Calculated properties

AlGa7Se5S3 (P3m1, #156), +1.5% biaxial strain in the (0001) plane by HSE06+D3 -> cell parameter a 3.747 Å, c lattice constant 32.19 Å, ρ 4.268 g/cm^3, mean nearest-neighbour distance 2.424 Å, shortest Al–neighbor distance in the first coordination shell 2.439 Å, maximum first-shell Al–neighbour separation r_max 2.502 Å
AlHg2AgS4 (I-42m, #121) by HSE06 -> cell parameter a 5.844 Å, c lattice constant 11.08 Å, ρ 5.832 g/cm^3, mean nearest-neighbour distance 2.379 Å
Mo3NbSe5Te3 (P3m1, #156) by r2SCAN+D3(BJ) -> cell parameter a 3.426 Å, c lattice constant 26.74 Å, ρ 7.079 g/cm^3, mean nearest-neighbour distance 2.596 Å
Cr3Al2B2 (Cmmm), -1% biaxial strain in the (001) plane by r2SCAN (remark: not the ground state) -> cell parameter a 2.904 Å, lattice parameter b 16.95 Å, c lattice constant 2.969 Å, ρ 5.263 g/cm^3, mean nearest-neighbour distance 2.127 Å, shortest Al–neighbor distance in the first coordination shell 2.241 Å
Hg2Cd4S3Se3 (P3m1), at 3 GPa by HSE06 -> cell parameter a 4.196 Å, c lattice constant 20.55 Å, ρ 6.274 g/cm^3, mean nearest-neighbour distance 2.547 Å, shortest Se–neighbor distance in the first coordination shell 2.595 Å, maximum first-shell Se–neighbour separation r_max 2.633 Å
Ca2IrZnC (P4/mmm), at 20 GPa by r2SCAN -> cell parameter a 4.688 Å, c lattice constant 3.757 Å, ρ 7.036 g/cm^3, mean nearest-neighbour distance 2.290 Å, shortest Ir–neighbor distance in the first coordination shell 1.878 Å, maximum first-shell Ir–neighbour separation r_max 1.878 Å
CdNaI3 (R-3, #148), +1% biaxial strain in the (0001) plane by HSE06 -> cell parameter a 7.791 Å, c lattice constant 21.45 Å, ρ 4.561 g/cm^3, mean nearest-neighbour distance 3.033 Å, shortest Cd–neighbor distance in the first coordination shell 2.996 Å, maximum first-shell Cd–neighbour separation r_max 3.048 Å
InN (indium nitride) (P42/mnm, #136), -0.5% biaxial strain in the (001) plane by HSE06 -> cell parameter a 6.024 Å, c lattice constant 3.552 Å, ρ 6.640 g/cm^3, mean nearest-neighbour distance 2.125 Å, shortest In–neighbor distance in the first coordination shell 2.125 Å, maximum first-shell In–neighbour separation r_max 2.186 Å [expt.: unstrained InN (hexagonal, P63mc): density = 6.88 g/cm³ (298 K)]
Cu2BeSiS4 (I-42m, #121) by HSE06 -> cell parameter a 4.998 Å, c lattice constant 10.76 Å, ρ 3.611 g/cm^3, mean nearest-neighbour distance 2.184 Å
chalcopyrite ZnGeAs2 (I-42d) by HSE06 -> cell parameter a 5.694 Å, c lattice constant 11.21 Å, ρ 5.261 g/cm^3, mean nearest-neighbour distance 2.446 Å, shortest Zn–neighbor distance in the first coordination shell 2.466 Å, maximum first-shell Zn–neighbour separation r_max 2.466 Å [expt.: a = 5.672, c = 11.153 Å (chalcopyrite, 298 K), density = 5.32 g/cm³ (chalcopyrite)]
SnCd3Si2O8 (C2/m, #12) by HSE06 (remark: doubtful: two programs disagree under PBEsol) -> cell parameter a 11.96 Å
HgZn2N6F6 (C2/m, #12) by r2SCAN+rVV10 -> cell parameter a 5.712 Å, lattice parameter b 9.875 Å, ρ 4.043 g/cm^3, mean nearest-neighbour distance 1.690 Å, angle β between the conventional lattice vectors a and c 93.98 deg
MnW2Ti (P4/nmm, #129) by r2SCAN -> cell parameter a 4.345 Å, c lattice constant 6.176 Å, ρ 13.40 g/cm^3, mean nearest-neighbour distance 2.633 Å, shortest W–neighbor distance in the first coordination shell 2.640 Å, maximum first-shell W–neighbour separation r_max 3.250 Å
Al6NiPtTi4 (Imm2, #44), +0.5% biaxial strain in the (001) plane by r2SCAN -> cell parameter a 3.906 Å, lattice parameter b 3.926 Å, c lattice constant 23.69 Å, ρ 5.551 g/cm^3, mean nearest-neighbour distance 2.720 Å, shortest Ti–neighbor distance in the first coordination shell 2.689 Å
Bi2ZrTi3P2 (P-6m2, #187), P3m1 order with 23% unlike pairs by r2SCAN (remark: doubtful: a label or description may not fit the structure that was computed) -> cell parameter a 3.726 Å, c lattice constant 26.08 Å
ScSbS (P4/nmm, #129), +3% uniaxial strain along [001] by r2SCAN -> cell parameter a 3.976 Å, c lattice constant 8.460 Å, ρ 4.936 g/cm^3, mean nearest-neighbour distance 2.664 Å, shortest Sc–neighbor distance in the first coordination shell 2.590 Å, maximum first-shell Sc–neighbour separation r_max 3.321 Å
LaIrPd (Imma), +3% biaxial strain in the (001) plane by r2SCAN -> cell parameter a 5.601 Å, lattice parameter b 5.637 Å, c lattice constant 7.482 Å, ρ 12.30 g/cm^3, mean nearest-neighbour distance 2.852 Å, shortest La–neighbor distance in the first coordination shell 3.098 Å
Al4Ag2PtIr (P4mm, #99) by r2SCAN -> cell parameter a 2.910 Å, c lattice constant 14.29 Å, ρ 9.756 g/cm^3, mean nearest-neighbour distance 2.685 Å, shortest Al–neighbor distance in the first coordination shell 2.582 Å, maximum first-shell Al–neighbour separation r_max 3.153 Å
Ga5Mn2Hf (I4/mmm, #139), no spin by r2SCAN -> cell parameter a 3.940 Å, c lattice constant 14.94 Å, ρ 9.124 g/cm^3, mean nearest-neighbour distance 2.524 Å
GaAlCu2Te4 (Pc, #7) by HSE06 -> cell parameter a 7.382 Å, lattice parameter b 8.586 Å, c lattice constant 7.384 Å, ρ 5.508 g/cm^3, mean nearest-neighbour distance 2.608 Å, angle β between the conventional lattice vectors a and c 108.9 deg
LaPdCuZn (R3m) by r2SCAN -> cell parameter a 4.359 Å, c lattice constant 14.62 Å, ρ 7.752 g/cm^3, mean nearest-neighbour distance 2.667 Å, shortest Pd–neighbor distance in the first coordination shell 2.586 Å, maximum first-shell Pd–neighbour separation r_max 3.134 Å
MnCrSc2CSi2 (Cm, #8), Cm order with 100% unlike pairs by r2SCAN (remark: doubtful) -> cell parameter a 10.43 Å, lattice parameter b 3.585 Å, c lattice constant 6.696 Å, ρ 4.330 g/cm^3, mean nearest-neighbour distance 2.158 Å
C8H8I4 (P21/c) by r2SCAN+D3(BJ) -> cell parameter a 6.844 Å, lattice parameter b 13.12 Å, c lattice constant 8.602 Å, ρ 3.318 g/cm^3, mean nearest-neighbour distance 1.345 Å, angle β between the conventional lattice vectors a and c 127.5 deg
ZnRh3Ca2 (R-3m, #166), +2% uniaxial strain along [0001] by r2SCAN -> cell parameter a 5.413 Å, c lattice constant 12.69 Å, ρ 7.027 g/cm^3, mean nearest-neighbour distance 2.779 Å, shortest Zn–neighbor distance in the first coordination shell 2.630 Å, maximum first-shell Zn–neighbour separation r_max 2.630 Å
HfAg2Rb2Te4 (C2/m, #12), -1% biaxial strain in the (001) plane by r2SCAN -> cell parameter a 16.27 Å, lattice parameter b 4.323 Å, c lattice constant 8.646 Å, ρ 6.247 g/cm^3, mean nearest-neighbour distance 3.010 Å, shortest Hf–neighbor distance in the first coordination shell 2.917 Å
B5N3As2 (Cm, #8), +1% biaxial strain in the (001) plane by r2SCAN -> cell parameter a 9.649 Å, lattice parameter b 2.936 Å, c lattice constant 7.166 Å, ρ 4.628 g/cm^3, mean nearest-neighbour distance 1.680 Å, shortest As–neighbor distance in the first coordination shell 1.969 Å
ZrHfSi4C6 (Cm, #8) by HSE06 -> cell parameter a 5.565 Å, lattice parameter b 9.878 Å, c lattice constant 5.565 Å, ρ 5.237 g/cm^3, mean nearest-neighbour distance 1.925 Å, angle β between the conventional lattice vectors a and c 109.7 deg
ZnMn3Ca4 (Pmm2, #25), at 3 GPa by r2SCAN -> cell parameter a 3.842 Å, lattice parameter b 4.558 Å, c lattice constant 11.51 Å, ρ 3.218 g/cm^3, mean nearest-neighbour distance 2.894 Å, shortest Zn–neighbor distance in the first coordination shell 2.653 Å
CS14 (R-3m) by HSE06+D3 -> cell parameter a 11.05 Å, c lattice constant 11.87 Å, ρ 1.830 g/cm^3, mean nearest-neighbour distance 1.939 Å [expt.: a = 10.668, c = 11.551 Å (rhombohedral, single crystal, X-ray diffraction)]
Al5Ni2PtCo2 (P4mm, #99), P4mm order with 27% unlike pairs by r2SCAN -> cell parameter a 2.832 Å, c lattice constant 15.04 Å, ρ 7.782 g/cm^3, mean nearest-neighbour distance 2.481 Å
CoRhZr4 (I422, #97) by r2SCAN -> cell parameter a 6.408 Å, c lattice constant 5.605 Å, ρ 7.601 g/cm^3, mean nearest-neighbour distance 2.758 Å
CaSrS2O8 (R-3, #148), +0.8% uniaxial strain along [0001] by HSE06 -> cell parameter a 4.965 Å, c lattice constant 22.17 Å, ρ 3.366 g/cm^3, mean nearest-neighbour distance 1.656 Å, shortest O–neighbor distance in the first coordination shell 1.467 Å, maximum first-shell O–neighbour separation r_max 1.467 Å